DFT-HSE06 predicts that the (110) surface of NiAu2Sn4 [C2/m] (7.7 Å film) (remark: doubtful: it includes the strain energy of another functional's geometry) has a surface energy of 0.74 J/m².

r²SCAN+SOC predicts that the (110) surface of TiTaWAl [P4mm] (11.5 Å film) has a surface energy of 2.47 J/m².

DFT-PBEsol gives the (11-20) surface of YTlGeBr6 [P312] (14.4 Å film) a surface energy of 0.19 J/m².

DFT-r2SCAN predicts that the (100) surface of BaPd2Al [Pmmn] (6.5 Å film) has a surface energy of 0.94 J/m².

rev-vdW-DF2 gives the (111) surface of L12 AgCu3 [Pm-3m] (4.3 Å film) (remark: doubtful: it includes the strain energy of another functional's geometry) a surface energy of 1.31 J/m².

DFT-HSE06 gives the orthorhombic IrMoTi₃(001) surface [Cmcm] (film thickness 6.6 Å) (remark: doubtful: it includes the strain energy of another functional's geometry) a surface energy of 2.49 J/m².

BEEF-vdW gives the trigonal NiCo₂VSi₅(112̄0) surface [P3m1] (film thickness 3.8 Å) (remark: doubtful: it includes the strain energy of another functional's geometry) a surface energy of 1.81 J/m².

DFT-r2SCAN predicts that the (10-10) surface of YAuO2 [P63/mmc] (12.2 Å film) has a surface energy of 0.81 J/m².

MEAM (force field) gives the monoclinic Ni₂Co₃Fe(110) surface [C2/m] (film thickness 9.6 Å) a surface energy of 2.07 J/m².

DFT-HSE06 predicts that the (100) surface of RbMnSe2 [I-4m2] (7.9 Å film) (remark: doubtful: it includes the strain energy of another functional's geometry) has a surface energy of 0.27 J/m².

DFT-r2SCAN predicts that the hexagonal LiO(112̄0) surface [P6̄m2] (film thickness 9.3 Å) has a surface energy of 1.05 J/m².

DFT (LDA) gives the orthorhombic Y₂GeSb(001) surface [Cmcm] (film thickness 8.2 Å) (remark: doubtful: it includes the strain energy of another functional's geometry) a surface energy of 1.24 J/m².

HISS gives the monoclinic Ta₂TiSe₄(110) surface [C2/m] (film thickness 13.1 Å) (remark: doubtful: it includes the strain energy of another functional's geometry) a surface energy of 0.80 J/m².

HSEsol gives the tetragonal RuHf₂(110) surface [P4/mmm] (film thickness 9.1 Å) (remark: doubtful: it includes the strain energy of another functional's geometry) a surface energy of 2.19 J/m².

DFT-PBEsol gives the full-Heusler Fe₂TiSi(110) surface (film thickness 6.0 Å) (remark: doubtful) a surface energy of 2.95 J/m².

DFT-HSE06 gives the tetragonal KRb₄F₅(110) surface [I4/m] (film thickness 12.4 Å) a surface energy of 0.26 J/m².